DFT results

Crystal & Space group & Case & Method & Remark & Result \\
\hline
C & Fd-3m & Cl on C's site, charge +2, spin 1/2, about C3v symmetry, nucleus: C with 4 C at 1.54 to 1.55 Å, 2.54 Å from the atom with the most spin, mean of 6 alike & DD-PBE0 on HSE06 geometries & - & isotropic ¹³C hyperfine coupling constant 6.17 MHz; axial component b of the carbon-13 hyperfine tensor (A∥ = a + 2b) 1.06 MHz; N↑ − N↓ in the atom's Voronoi cell 0.006 electrons \\
amorphous phase of In-Ga-Zn-O with 1:2:1 cation stoichiometry & - & Ga atom (bonded to 4 O at 1.82 to 1.95 Å), melt-quench model no. 3, without defects & r2SCAN with semicore states & such values missed their lab check; a learned potential made the glass & ⁷¹Ga quadrupole coupling constant (C_Q) 23.4 MHz \\
orthorhombic antipolar Hf0.5Zr0.5O2 (space group No. 61, Pbca) containing nickel on 9.38% of its cation sites and charge-balancing oxygen vacancies on 4.69% of its O sites & - & zero stress, one Zr15Hf14Ni3O61 special quasirandom structure (SQS) & r2SCAN+rVV10 & an electronic state is unsure & Q_Bader(Ni), mean 1.30 e; Q_Bader(Hf), mean 2.71 e; Q_Bader(Zr), mean 2.68 e; Q_Bader(O), mean -1.35 e \\
Cu (111), bare & - & reaction Ru(tmm)(CO)3 → Ru(tmm)(CO)2* + CO* (Ru(tmm)(CO)3 = tricarbonyl(trimethylenemethane)ruthenium) at a full inhibitor layer of acetylacetone (enol) (bound by Hacac → C5H7O2* + ½ H2; 2.7 per nm²), surface cell area 1.48 nm² & r2SCAN+rVV10 & not checked against measurements; the inhibitors move aside, over an unknown barrier & reaction energy to the adsorbed products, relative to the separated reactants -0.92 eV \\
oxygen vacancy in amorphous In–Zn–O (In:Zn = 1:1) & - & sample #4, 162 atoms & HISS & a learned potential made the glass; not checked against measurements; the highest saddle's energy is only estimated & percolation threshold energy for long-range hopping above the most stable site, charge state +2 1.68 eV \\
polar orthorhombic (Pca21) ZrO2 with Ca on 3.12% of the cation sites, compensating vacancies on 1.56% of the O sites and uncompensated vacancies on 3.12% of the O sites & - & stress-free, one quasi-random Zr31CaO61 cell, single domain, axis 1 the long one and 3 along the polarization as counted from fluorite & r²SCAN & not checked against measurements & d33 -2.9 pm/V; d31 -1.7 pm/V; d32 -3.0 pm/V; d15 -2.4 pm/V; d24 8.9 pm/V; thin-film piezoelectric coefficient d33,f along c, substrate-clamped -4.39 pm/V \\
diamond cubic Si & Fd-3m, No. 227 & chromium at a substitutional site, 1×10^20 uncharged defects per cm³, each with 2 unpaired electrons & r2SCAN + T-matrix and Boltzmann transport & this method missed its lab check; leaves out scattering by the defect's spin or reorientation & lattice thermal conductivity κL at 300 K in the mass-only approximation for defect scattering 131 W m⁻¹ K⁻¹; κL (300 K, defect IFC perturbation only) 94.1 W m⁻¹ K⁻¹ \\
gas-phase reaction CoHF → Co + HF & - & - & r2SCAN-D4//PBE0-D3(BJ) & not checked against measurements & ΔH^‡(298 K), single step 192.9 kJ mol⁻¹ \\
reaction Ru(EtCp)2(g) + AlH3(N(CH3)3)(g) → RuAl(s) + 2 cyclo[C(CHCH3)CHCHCHCH](g) + N(CH3)3(g) + 5/2 H2(g) & - & - & optB88-vdW//rev-vdW-DF2 & this method missed its lab check, putting depositions too far uphill & E_elec(products) − E_elec(reactants) 1.25 eV; reaction Gibbs energy at 200 °C with all gaseous species at partial pressures of 1 bar -1.57 eV; reaction Gibbs energy at 300 °C with all gaseous species at partial pressures of 1 bar -2.08 eV; reaction Gibbs energy at 400 °C with all gaseous species at partial pressures of 1 bar -2.60 eV \\
rutile GeO2 & P42/mnm & As on Ge's site next to interstitial H, in its lowest form at each charge & r²SCAN & the pair may not be bound; not checked against measurements & relaxation volume in charge state +2 with the Fermi level at the valence band maximum 3.5 Å^3; defect relaxation volume in charge state +2 at EF = E_CBM 19.9 Å^3; linear strain dependence of the formation energy under in-plane biaxial tension on (001), defect charge +2, Fermi level pinned at the valence band edge -95 meV/%; strain sensitivity of the defect formation energy under [100] uniaxial tensile stress, signed minimum over orientations (q = +2, Fermi level at VBM) -65 meV/%; max. dE_f/dε over orientations (uniaxial stress ∥ [100], tensile ε > 0, q = +2, EF = E_VBM) 15 meV/% \\
amorphous phase of In-Ga-Zn-O with 1:3:6 cation stoichiometry & - & In atom (with a share of the trapped electrons; neighbours O at 2.17, 2.17, 2.18 and 2.35 Å; nearest metal Zn at 2.91 Å; 5.68 Å from the defect) at interstitial H (charge -1; as a hydroxyl; nearest metals Ga at 2.3 Å, Zn at 2.4 Å, Zn at 2.7 Å, Zn at 2.8 Å and In at 3.0 Å) & LAK on r2SCAN geometries & such values missed their lab check, which had only other elements; a learned potential made the glass; metals trap two of the electrons, and in HSE06 such forms are almost never as stable as charge +1; the sign means little, as η is near 1 & ¹¹⁵In NMR quadrupolar coupling parameter C_Q -187 MHz; η (EFG) 0.93 \\
nucleophilic cleavage by F⁻ of the Si–N bond in the Si(NH2)(OH)2-NHSiH3 cluster model of Si3N4 in aqueous media & - & 3 additional explicit water molecules, 1 M etchant, associative mechanism & ωB97M-V/C-PCM//B3LYP-D4 & this method missed its lab check & ΔG of the reactant complex vs. separated reactants (25 °C) 14.9 kJ mol⁻¹; relative Gibbs energy of TS1 (Si-F formation, 25 °C, separated reactants taken as zero) 43.6 kJ mol⁻¹; G_rel of the 1st intermediate (adduct, T = 25 °C, referenced to separated reactants) 26.9 kJ mol⁻¹; TS2 free energy referenced to the free reactants (H-transfer step, T = 25 °C) 66.7 kJ mol⁻¹; relative free energy at 25 °C of the adduct formed as the second intermediate, with the sum of the isolated reactants set to zero 60.5 kJ mol⁻¹; ΔG(separated reactants → H-transfer TS3) at 25 °C 62.9 kJ mol⁻¹ \\
first transition state in the aqueous cleavage of the Si-N bond of Si(NHSiH3)2(OH)-NHSiH3 (a cluster model of silicon nitride) by water (helped by H2PO4⁻) & - & 3 further explicit waters, etchant at 1 mol/L, associative path; at this point: Si-O forms & ωB97M-V/SMD//B3LYP-D4 & - & Wiberg bond index of the Si–N bond to the leaving group 0.56; intrinsic atomic orbital (IAO) charge on the Si center 1.78 e; charge of the departing N atom in the intrinsic atomic orbital basis -0.98 e; WBI of the forming Si–O bond 0.16 \\
Mo(321) surface reaction step Al(CH3)2(s) + MoOCl4(s) → Al(CH3)2Cl(s) + MoOCl3(s), with (s) denoting an adsorbed surface species & - & - & optB88-vdW//rev-vdW-DF2 & this method puts whole depositions too far uphill & reaction energy at infinite separation of the adsorbed species -0.97 eV \\
O2 adsorbed on dehydrated a-SiO2 with strained, exposed Si sites and a free OH density of 1.4 nm⁻² & - & intact molecule, surface coverage 0.69 nm^-2 & r2SCAN+rVV10 & this method missed its lab check; one small patch, and a learned potential made the glass; the surface is metastable, as it has a lower form & adsorption energy, defined as E(adsorbate/surface) − E(surface) − E(free adsorbate) -0.22 eV \\
cubic SiC & F-43m, No. 216 & slip by 1/2[1-10] on (111), shuffle-set slip, 10×10²⁰ conduction electrons per cubic centimeter & LDA on r2SCAN geometries & not checked against measurements & γus (normal and lateral relaxation) 3433 mJ/m² \\